Si_P at the ISF on the (111) plane in gallium(III) phosphide in F-43m (charge state -1, relative to its bulk site on the lower-energy side of the polar fault) was studied in HSE06 on r2SCAN geometries (VASP) (remark: not checked against measurements; uncertain by about 0.005 eV from the potential step across the fault), where its relative defect energy ΔE at a hexagonal (h) site 0.4 Å from the fault mid-plane towards the anion-polar face equals 0.003 eV, its E_seg (hexagonal stacking, 2.8 Å from the fault midplane toward the cation face) equals 0.002 eV and its segregation energy in a cubic-stacked layer 5.9 Å from the fault centre towards the cation face equals 0.001 eV.

In_Ge at the ISF on the (111) plane in germanium in Fd-3m (defect charge -1, its bulk site taken as zero) was studied in HSE06 on r2SCAN geometries (VASP) (remark: not checked against measurements), where its site energy at 0.4 Å from the fault center (hexagonal stacking) equals -0.034 eV and its site energy at 2.9 Å from the fault center (hexagonal stacking) equals -0.028 eV.

Within r2SCAN (VASP), Sn_Al at the ISF on the (111) plane in aluminum in Fm-3m (relative to the bulk site) (remark: not checked against measurements) is found to have a site energy at 1.2 Å from the fault center (hexagonal stacking) of -0.075 eV, a relative energy of the site with local cubic stacking at a distance of 3.5 Å from the middle of the fault of -0.003 eV, a relative energy of the site with local cubic stacking at a distance of 5.8 Å from the middle of the fault of -0.015 eV and a relative energy of the site with local cubic stacking at a distance of 10.4 Å from the middle of the fault of 0.004 eV.

Within PBEsol on rescaled r2SCAN geometries (VASP), germanium substituting for silicon at a double Shockley-type stacking fault on (0001), (6,2) in Zhdanov notation, in silicon carbide in P63mc (4H, Zhdanov symbol read toward the Si-face, q = 0, referenced to its hexagonal site in bulk) (remark: not checked against measurements) is found to have a relative energy of the site in a cubic-stacked layer 0.9 Å from the fault centre towards the anion-terminated face of 0.017 eV and a segregation energy in a cubic-stacked layer 1.6 Å from the fault centre towards the cation face of 0.017 eV.

Within r2SCAN (VASP), Hf on Si's site at the extrinsic stacking fault on (111) in Si in Fd-3m (charge 0, relative to its site in the bulk) (remark: not checked against measurements; a lower structure may be missing) is found to have a relative energy of the site with local cubic stacking at a distance of 1.2 Å from the middle of the fault of -0.426 eV, a site energy at 2.0 Å from the fault center (hexagonal stacking) of -0.031 eV, a site energy at 4.3 Å from the fault center (hexagonal stacking) of -0.045 eV, a relative energy of the site with local cubic stacking at a distance of 5.1 Å from the middle of the fault of -0.422 eV and a relative energy of the site with local cubic stacking at a distance of 13.8 Å from the middle of the fault of 0.001 eV.

Within HSE06 on r2SCAN geometries (VASP), C substituting for As at the (110) antiphase boundary in gallium(III) arsenide in F-43m (slid along the fault plane from the ideal geometry, net charge -1, vs. the equivalent bulk site) (remark: not checked against measurements; the reference site may not be converged) is found to have an E_seg (1.1 Å from the fault midplane, coordinated by 1 As + 3 Ga) of 0.097 eV and a site energy at 3.0 Å from the fault center with 4 Ga neighbors of -0.077 eV.

Within RPBE on rescaled r2SCAN geometries (VASP), Ga_Ag at the ISF on the (111) plane in elemental silver in Fm-3m (relative to the bulk site) (remark: not checked against measurements) is found to have a site energy at 1.2 Å from the fault center (hexagonal stacking) of -0.011 eV and a relative energy of the site with local cubic stacking at a distance of 3.6 Å from the middle of the fault of 0.002 eV.

Sb_In at the ISF on the (111) plane in indium(III) antimonide in F-43m (defect charge 0, its bulk site taken as zero) was studied in r2SCAN (VASP) (remark: not checked against measurements; the reference site may not be converged), where its E_seg (hexagonal stacking, 0.5 Å from the fault midplane toward the cation face) equals -0.068 eV, its relative defect energy ΔE at a hexagonal (h) site 3.3 Å from the fault mid-plane towards the anion-polar face equals -0.025 eV, its segregation energy in a cubic-stacked layer 4.3 Å from the fault centre towards the cation face equals -0.023 eV and its relative energy of the site in a cubic-stacked layer 7.1 Å from the fault centre towards the anion-terminated face equals 0.075 eV.

Within PBEsol on rescaled r2SCAN geometries (VASP), Sb_Ru at the ISF on the (111) plane in ruthenium metal in Fm-3m (relative to the bulk site) (remark: not checked against measurements; the reference site may not be converged) is found to have a site energy at 1.1 Å from the fault center (hexagonal stacking) of 0.762 eV, a relative energy of the site with local cubic stacking at a distance of 3.2 Å from the middle of the fault of 0.240 eV and a relative energy of the site with local cubic stacking at a distance of 5.4 Å from the middle of the fault of -0.053 eV.

Ge_Au at the ISF on the (111) plane in gold in Fm-3m (relative to the bulk site) was studied in r2SCAN (VASP) (remark: not checked against measurements), where its site energy at 1.2 Å from the fault center (hexagonal stacking) equals -0.050 eV, its relative energy of the site with local cubic stacking at a distance of 3.6 Å from the middle of the fault equals -0.024 eV, its relative energy of the site with local cubic stacking at a distance of 6.0 Å from the middle of the fault equals -0.008 eV and its relative energy of the site with local cubic stacking at a distance of 10.7 Å from the middle of the fault equals 0.000 eV.

Within PBEsol on rescaled r2SCAN geometries (VASP), As on P's site at the intrinsic stacking fault on (111) in InP in F-43m (charge 0, relative to its site in the bulk) (remark: not checked against measurements) is found to have a relative defect energy ΔE at a hexagonal (h) site 0.4 Å from the fault mid-plane towards the anion-polar face of 0.000 eV and an E_seg (hexagonal stacking, 3.0 Å from the fault midplane toward the cation face) of 0.000 eV.